Crystal  System  Method  Total magnesium spin population [electrons]  Total oxygen spin population [electrons]  Total titanium spin population [electrons]
B1 MgO  complex of a titanium substitutional on magnesium and the oxygen vacancy, defect charge +1, electron spin 1/2, point symmetry close to C_2v  DFT-HSE06  0.00  0.08  0.92